Computed values

GGA-PBE run on Tl₃AsS₃ (R3m) (remark: doubtful: it includes the strain energy of another functional's geometry) finished: formation energy = -0.29 eV/atom